* isolated neutral P–Pt atom pair, head-on impact, CM-frame energies, lowest electronic state obtained: scalar-relativistic r²SCAN (remark: not checked against measurements) distance of closest approach (at 300 eV) 0.820 Å, distance of closest approach (at 1000 eV) 0.584 Å, distance of closest approach (at 3000 eV) 0.4104 Å
* an isolated pair of neutral Ne and Rb atoms, lowest electronic state found, head-on collision, by centre-of-mass energy: scalar-relativistic Hartree-Fock (remark: not checked against measurements) distance of closest approach (at 1 eV) 2.193 Å, distance of closest approach (at 3 eV) 1.891 Å, distance of closest approach (at 10 eV) 1.562 Å, distance of closest approach (at 30 eV) 1.238 Å, distance of closest approach (at 100 eV) 0.908 Å, distance of closest approach (at 300 eV) 0.683 Å
* isolated neutral La–Ir atom pair, head-on impact, CM-frame energies, lowest electronic state obtained: scalar-relativistic PBE0 (remark: not checked against measurements) distance of closest approach (at 1000 eV) 0.769 Å, distance of closest approach (at 3000 eV) 0.569 Å
* an isolated pair of neutral Kr and Pd atoms, lowest electronic state found, head-on collision, by centre-of-mass energy: scalar-relativistic ωB97M-V (remark: not checked against measurements) distance of closest approach (at 1 eV) 2.080 Å, distance of closest approach (at 3 eV) 1.895 Å, distance of closest approach (at 10 eV) 1.653 Å, distance of closest approach (at 30 eV) 1.409 Å, distance of closest approach (at 100 eV) 1.136 Å, distance of closest approach (at 300 eV) 0.905 Å
* isolated neutral Fe–La atom pair, head-on impact, CM-frame energies, lowest electronic state obtained: scalar-relativistic LDA (remark: not checked against measurements) distance of closest approach (at 1 eV) 1.522 Å, distance of closest approach (at 3 eV) 1.485 Å, distance of closest approach (at 10 eV) 1.393 Å, distance of closest approach (at 30 eV) 1.248 Å, distance of closest approach (at 100 eV) 1.043 Å, distance of closest approach (at 300 eV) 0.844 Å
* an isolated pair of neutral Fe and Ge atoms, lowest electronic state found, head-on collision, by centre-of-mass energy: scalar-relativistic ωB97M-V (remark: not checked against measurements) distance of closest approach (at 1000 eV) 0.541 Å, distance of closest approach (at 3000 eV) 0.3837 Å
* an isolated pair of neutral Si and Pd atoms, lowest electronic state found, head-on collision, by centre-of-mass energy: scalar-relativistic CCSD(T) (remark: not checked against measurements) distance of closest approach (at 1 eV) 1.625 Å, distance of closest approach (at 3 eV) 1.559 Å, distance of closest approach (at 10 eV) 1.419 Å, distance of closest approach (at 30 eV) 1.232 Å, distance of closest approach (at 100 eV) 0.997 Å, distance of closest approach (at 1000 eV) 0.531 Å
* isolated neutral Cr–Tl atom pair, head-on impact, CM-frame energies, lowest electronic state obtained: scalar-relativistic CCSD(T) (remark: not checked against measurements; lacks spin-orbit coupling, which matters here; less sure, as one determinant describes the pair poorly) distance of closest approach (at 30 eV) 1.456 Å
* isolated neutral Sn–Tl atom pair, head-on impact, CM-frame energies, lowest electronic state obtained: scalar-relativistic LDA (remark: not checked against measurements; lacks spin-orbit coupling, which matters here) distance of closest approach (at 1 eV) 2.085 Å, distance of closest approach (at 3 eV) 1.973 Å, distance of closest approach (at 10 eV) 1.777 Å, distance of closest approach (at 30 eV) 1.549 Å, distance of closest approach (at 100 eV) 1.279 Å
* isolated neutral Tc–Pb atom pair, head-on impact, CM-frame energies, lowest electronic state obtained: scalar-relativistic MP2 (remark: not checked against measurements; lacks spin-orbit coupling, which matters here; less sure, as one determinant describes the pair poorly) distance of closest approach (at 1 eV) 2.080 Å, distance of closest approach (at 3 eV) 1.954 Å, distance of closest approach (at 30 eV) 1.547 Å
* isolated neutral Mn–Co atom pair, head-on impact, CM-frame energies, lowest electronic state obtained: scalar-relativistic PBE0 (remark: not checked against measurements) distance of closest approach (at 1000 eV) 0.515 Å, distance of closest approach (at 3000 eV) 0.3597 Å
* isolated neutral Fe–Tl atom pair, head-on impact, CM-frame energies, lowest electronic state obtained: scalar-relativistic Hartree-Fock (remark: not checked against measurements) distance of closest approach (at 300 eV) 0.893 Å, distance of closest approach (at 1000 eV) 0.659 Å, distance of closest approach (at 3000 eV) 0.4796 Å
* isolated neutral Br–Hf atom pair, head-on impact, CM-frame energies, lowest electronic state obtained: scalar-relativistic PBE0 (remark: not checked against measurements) distance of closest approach (at 300 eV) 0.913 Å, distance of closest approach (at 1000 eV) 0.675 Å, distance of closest approach (at 3000 eV) 0.4987 Å
* an isolated pair of neutral P and Ca atoms, lowest electronic state found, head-on collision, by centre-of-mass energy: scalar-relativistic CCSD(T) (remark: not checked against measurements) distance of closest approach (at 1000 eV) 0.4411 Å, distance of closest approach (at 3000 eV) 0.2825 Å
* an isolated pair of neutral K and Y atoms, lowest electronic state found, head-on collision, by centre-of-mass energy: scalar-relativistic LDA (remark: not checked against measurements) distance of closest approach (at 1 eV) 2.288 Å, distance of closest approach (at 3 eV) 2.025 Å, distance of closest approach (at 10 eV) 1.708 Å, distance of closest approach (at 30 eV) 1.405 Å, distance of closest approach (at 100 eV) 1.077 Å, distance of closest approach (at 300 eV) 0.811 Å
* isolated neutral Al–Mn atom pair, head-on impact, CM-frame energies, lowest electronic state obtained: scalar-relativistic MP2 (remark: not checked against measurements; less sure, as one determinant describes the pair poorly) distance of closest approach (at 30 eV) 1.154 Å, distance of closest approach (at 100 eV) 0.896 Å